Calculated properties

Within PBEsol on HSE06 geometries, an Al$_{\mathrm{Zr}}$-C$_{\mathrm{O}}$ pair in monoclinic zirconium oxide (charge +2, spin 1/2, on the O site with 3 Zr at a mean 2.09 Å, about C1 symmetry, nucleus: Zr with 7 O at 2.03 to 2.36 Å, 3.41 Å from the atom with the most spin) (remark: the isotropic part lacks core polarization) is found to have an axial ⁹¹Zr hyperfine coupling b (A∥ = a + 2b) of -1.24 MHz.